DFT results

Calculations on the point defect Re_i in Si (charge -1, spin 1, about Td symmetry, nucleus: Si with 4 Si at 2.36 Å, 6.08 Å from the atom with the most spin, mean of 24 alike) with r²SCAN on HSE06 geometries (remark: sensitive to the k-mesh; the isotropic part lacks core polarization) yield an isotropic ²⁹Si hyperfine coupling a of -4.88 MHz and an axial ²⁹Si hyperfine coupling b (A∥ = a + 2b) of -0.33 MHz.